We ran r2SCAN on HfIn₂Sc (P4/mmm) and found that its average net Bader charge per Sc atom is 1.21 e, its average net Bader charge per Hf atom is 0.80 e and its average net Bader charge per In atom is -1.00 e.